Calculated properties

chalcopyrite ZnGeAs2 by r2SCAN meta-GGA → mh* (ab plane) 0.33 m₀, hole effective mass along the c axis 0.27 m₀; vs experimental value: hole mass 0.4 m_e (chalcopyrite)
TlCd3Cl7 (C2/m) by r²SCAN+rVV10 → hole effective mass at 5 degrees from the direction perpendicular to the ab plane 0.44 m₀, hole effective mass at 5 degrees from the crystallographic a direction 2.2 m₀, effective hole mass parallel to b 4.4 m₀
PbHgI2 (R3m) by r²SCAN+rVV10 → mh* (ab plane) 0.61 m₀, hole effective mass along the c axis 0.41 m₀
monoclinic ordered Hg0.5Cd0.5Te (Cm) by r²SCAN+rVV10 → effective hole mass parallel to b 0.49 m₀, hole effective mass at 7 degrees from the direction perpendicular to the ab plane 0.54 m₀, hole effective mass at 7 degrees from the crystallographic a direction 0.59 m₀
zirconolite (Ti2ZrCaO7) (C2/c) by r2SCAN meta-GGA → effective hole mass parallel to b 2.2 m₀, m*h (10° off [10−1]) 2.6 m₀, m*h (15° off [101]) 6.4 m₀
TlPbTiBr6 (P1) by r²SCAN+U+rVV10 → m*h (8° off [1−11]) 3.0 m₀, m*h (21° off [10−1]) 4.9 m₀, m*h (16° off [111]) 13 m₀
rhombohedral Sr3TeO6 (R-3) by r2SCAN meta-GGA → mh* (ab plane) 4.1 m₀, hole effective mass along the c axis 5.5 m₀
triclinic Co2Fe3VP6O24 (P1) by r²SCAN+U → hole mass 5° off the (010) normal 7.2 m₀, hole effective mass mh* at 5° from [001] 9.6 m₀, hole mass 15° off the bc-plane normal 21 m₀
C10H4O9Sr2 (C2/c) by r²SCAN+rVV10 → effective hole mass parallel to b 5.7 m₀, m*h (5° off [10−1]) 13 m₀, m*h (2° off [101]) 18 m₀
K2LiVO4 (C2/m) by r2SCAN meta-GGA → hole effective mass mh* at 19° from [001] 6.3 m₀, effective hole mass parallel to b 21 m₀, hole mass 19° off the bc-plane normal 24 m₀
monoclinic ZrAgTlSeS2 (P2_1/m) by r2SCAN meta-GGA → effective hole mass parallel to b 0.36 m₀, m*h (2° off [101]) 1.4 m₀, m*h (6° off [10−1]) 31 m₀
alpha-W2LuKO8 by r2SCAN meta-GGA → hole effective mass mh* at 7° from [001] 3.7 m₀, hole mass 7° off the bc-plane normal 6.2 m₀, effective hole mass parallel to b 23 m₀
monoclinic TaNiLaSrO6 (Cm) by r²SCAN+U → hole effective mass along the c axis 2.2 m₀
tetragonal Rb3SO4F (I4/mcm) by r2SCAN meta-GGA → mh* (ab plane) 5.0 m₀, hole effective mass along the c axis 21 m₀
monoclinic MnBi12O20 (C2) by r²SCAN+U → effective mass of holes along c* 10 m₀, a-axis hole effective mass 32 m₀
orthorhombic Rb4FrBr5 (Immm) by r²SCAN+rVV10 → effective hole mass parallel to b 0.42 m₀, a-axis hole effective mass 42 m₀